{"formula": "GaAs", "case": "S_As center, charge +1", "xc": "r2SCAN", "direction-independent on-site spring constant k of sulfur [eV/Å²]": 6.9}